Computed values

According to r²SCAN+D4, Te (space group Pm-3m) (started as C2/m) has a N(E) within ~0.2 eV of E<sub>F</sub> of 0.530 states/eV per atom and a Fermi velocity averaged over the Fermi surface of 16.51 10⁵ m/s. According to WC, MoB (space group I41/amd) has a N(E) within ~0.2 eV of E<sub>F</sub> of 0.337 states/eV per atom. According to r2SCAN, ZrMo<sub>3</sub>N<sub>4</sub> (space group P-3m1) (at 12 GPa) has a N(E) within ~0.2 eV of E<sub>F</sub> of 0.352 states/eV per atom. According to PBEsol, La<sub>3</sub>Tl (space group Pm-3m) (-2.4% biaxial strain in the (001) plane) has a N(E) within ~0.2 eV of E<sub>F</sub> of 1.262 states/eV per atom, a Fermi velocity averaged over the Fermi surface of 2.914 10⁵ m/s, an energy relative to the unstrained structure of 6.410 meV per atom and a ⟨σ<sub>∥</sub>⟩ (tension positive) of -1.597 GPa. At the rev-vdW-DF2 level, GePbC<sub>2</sub> (space group P3m1) shows a N(E) within ~0.2 eV of E<sub>F</sub> of 0.272 states/eV per atom and a Fermi velocity averaged over the Fermi surface of 5.294 10⁵ m/s. At the r2SCAN level, RuMnS<sub>4</sub> (space group Cmmm) (remark: not the ground state) shows a N(E) within ~0.2 eV of E<sub>F</sub> of 0.553 states/eV per atom, a spin polarization ratio near the Fermi energy of 15.90 % and a largest local magnetic moment (spin contribution) of 3.031 μB. At the PBEsol level, RuCo5 (space group Amm2) (+1.5% biaxial strain in the (100) plane) shows a N(E) within ~0.2 eV of E<sub>F</sub> of 1.155 states/eV per atom, a spin polarization ratio near the Fermi energy of -13.40 %, a largest local magnetic moment (spin contribution) of 1.679 μB and a ⟨σ<sub>∥</sub>⟩ (tension positive) of 7.192 GPa. According to PBEsol, NiB (space group Pnma) has a N(E) within ~0.2 eV of E<sub>F</sub> of 0.401 states/eV per atom. According to PBEsol, Ag<sub>2</sub>NiSn (space group Pm) (+3.6% biaxial strain in the (001) plane) has a N(E) within ~0.2 eV of E<sub>F</sub> of 0.403 states/eV per atom, an energy relative to the unstrained structure of 19.34 meV per atom and a ⟨σ<sub>∥</sub>⟩ (tension positive) of 4.694 GPa. According to r2SCAN, fcc Mo has a N(E) within ~0.2 eV of E<sub>F</sub> of 1.161 states/eV per atom and a Fermi velocity averaged over the Fermi surface of 5.641 10⁵ m/s. According to LDA, WZrS<sub>4</sub> (space group P-6m2) (on the lattice of WMoS4) (remark: doubtful) has a N(E) within ~0.2 eV of E<sub>F</sub> of 0.236 states/eV per atom. At the PBE level, ordered Sn<sub>0.5</sub>Si<sub>1.5</sub>GeC (space group Pm) (+3% shear strain between [001] and [010]) shows a N(E) within ~0.2 eV of E<sub>F</sub> of 0.258 states/eV per atom, an energy relative to the unstrained structure of 1.728 meV per atom and a shearing stress of 1.176 GPa. According to vdW-DF-cx, Sr<sub>2</sub>Hg<sub>4</sub>CdIn (space group R-3m) (+1.6% uniaxial strain along [1-100]) has a N(E) within ~0.2 eV of E<sub>F</sub> of 0.401 states/eV per atom, an energy relative to the unstrained structure of 0.831 meV per atom and a uniaxial tensile stress (negative in compression) of 0.552 GPa. According to TPSS, MnCo (space group P-6m2) (+3% uniaxial strain along [0001]) has a N(E) within ~0.2 eV of E<sub>F</sub> of 1.382 states/eV per atom and a Fermi velocity averaged over the Fermi surface of 3.127 10⁵ m/s. According to LDA, SrNbO2Se (space group P4/mmm) has a N(E) within ~0.2 eV of E<sub>F</sub> of 0.305 states/eV per atom. According to PBE, L12 PdCu3 (space group Pm-3m) has a N(E) within ~0.2 eV of E<sub>F</sub> of 0.378 states/eV per atom, a Fermi velocity averaged over the Fermi surface of 6.233 10⁵ m/s, a G<sub>VRH</sub> of 49.33 GPa, an E<sub>Hill</sub> of 133.1 GPa, a second-order elastic constant C<sub>11</sub> of 185.8 GPa and a second-order elastic constant C<sub>12</sub> of 127.8 GPa. At the r2SCAN level, TiNbGe<sub>2</sub>Si<sub>2</sub> (space group C2) (-0.8% biaxial strain in the (100) plane) shows a N(E) within ~0.2 eV of E<sub>F</sub> of 0.268 states/eV per atom. At the PBEsol level, NiGe (space group Pnma) (on the lattice of NiSi) shows a N(E) within ~0.2 eV of E<sub>F</sub> of 0.231 states/eV per atom. At the LDA level, Co<sub>6</sub>ZnGeC<sub>2</sub> (space group P4/mmm) shows a N(E) within ~0.2 eV of E<sub>F</sub> of 0.564 states/eV per atom. According to SCAN, NaPb3 (space group Pm-3m) (remark: doubtful) has a N(E) within ~0.2 eV of E<sub>F</sub> of 0.476 states/eV per atom and a Fermi velocity averaged over the Fermi surface of 6.408 10⁵ m/s. According to PBE+D3(BJ), Zr<sub>3</sub>STe<sub>5</sub> (space group P3m1) has a N(E) within ~0.2 eV of E<sub>F</sub> of 0.307 states/eV per atom. According to AM05, rock-salt LaS (space group Fm-3m) (at 6 GPa) has a N(E) within ~0.2 eV of E<sub>F</sub> of 0.513 states/eV per atom and a Fermi velocity averaged over the Fermi surface of 7.567 10⁵ m/s. At the r2SCAN level, W<sub>2</sub>N (space group P-31m) (remark: doubtful) shows a N(E) within ~0.2 eV of E<sub>F</sub> of 0.500 states/eV per atom. According to PBE, C15 ScAl<sub>2</sub> has a N(E) within ~0.2 eV of E<sub>F</sub> of 0.608 states/eV per atom. At the WC level, Pt<sub>2</sub>BeGa (space group Fm-3m) shows a N(E) within ~0.2 eV of E<sub>F</sub> of 0.456 states/eV per atom and a Fermi velocity averaged over the Fermi surface of 7.300 10⁵ m/s. According to PBEsol, IrPt3Ge4 (space group Pm) has a N(E) within ~0.2 eV of E<sub>F</sub> of 0.284 states/eV per atom. At the WC+SOC level, a nanosheet of TaS<sub>2</sub> (-1.2% biaxial strain in its plane) shows a N(E) within ~0.2 eV of E<sub>F</sub> of 0.686 states/eV per atom. At the LAK level, WNbCo6 (space group P-6m2) (at 20 GPa) shows a N(E) within ~0.2 eV of E<sub>F</sub> of 0.822 states/eV per atom. At the LDA level, AuAgIn (space group P6<sub>3</sub>/mmc) shows a N(E) within ~0.2 eV of E<sub>F</sub> of 0.228 states/eV per atom. At the r2SCAN level, NbZn2 (space group Fd-3m) (remark: doubtful) shows a N(E) within ~0.2 eV of E<sub>F</sub> of 0.347 states/eV per atom. At the PBEsol level, ordered In<sub>0.5</sub>Ga<sub>0.5</sub>As<sub>0.5</sub>Sb<sub>0.5</sub> (space group P3m1) shows a N(E) within ~0.2 eV of E<sub>F</sub> of 0.117 states/eV per atom. At the r2SCAN level, MgRuP<sub>2</sub> (space group R3m) (at 2 GPa) shows a N(E) within ~0.2 eV of E<sub>F</sub> of 0.819 states/eV per atom and a Fermi velocity averaged over the Fermi surface of 3.522 10⁵ m/s.